Computed values

crystal	case	functional	remark	result
monoclinic HfO$_2$(010) sandwiched between W(110) electrodes with 5.6 additional O atoms/nm²	W atom (bonded to 2 O at 2.04 to 2.21 Å, 1 N at 2.14 Å and 6 W at 2.69 to 3.25 Å; bonded to the added N; in the electrode's outer plane) at N on O's site (1.7 Å into the monoclinic HfO2(010) from the electrode's outer plane) in a stack	PBEsol ΔSCF on r²SCAN geometries	atoms' shifts narrowly missed their lab check; one small model of the interface	W 4f core-level shift relative to the same atom in the defect-free structure 0.05 eV; W 4f core-level shift in the initial-state approximation, with respect to the same atom in the absence of the defect 0.05 eV; W 4f ΔBE, final-state part (with defect minus without, same atom) 0.00 eV
complexation of aqueous [RuF(OH)3(H2O)2] by HF to form [RuF2(OH)2(H2O)2] with loss of H2O	-	r²SCAN-D4/SMD//B3LYP-D4 with 12 explicit outer waters	not checked against measurements, and ωB97M-V/SMD's mean absolute error on binding constants is 1.8 log units	common logarithm of the reaction equilibrium constant at 25 °C 0.2
the transition state of the gas-phase protolysis Ir(EtCp)(cod) + N2H4 → Ir(NH2NH)(cod) + EtCpH	singlet path; EtCpH: 1-ethylcyclopentadiene, cod: 1,5-cyclooctadiene	ωB97X-D3(BJ)	-	bond-forming H···C distance 1.22 angstrom; Mayer bond order between the bond-forming H and C atoms 0.66
a-In-Ga-O (cation ratio In:Ga = 3:1)	In atom (bonded to 5 O at 2.04 to 2.22 Å), no defects, quench #1	LAK on r²SCAN geometries	such values missed their lab check, which had only other elements; a learned potential made the glass	¹¹⁵In quadrupolar coupling constant C_Q -202 MHz